Hf2N2Se (P63/mmc) / r²SCAN / harmonic average of the effective mass of holes over crystal directions: 0.415 m₀ / relative total energy (P3̄m1 phase taken as zero): -14.30 meV atom⁻¹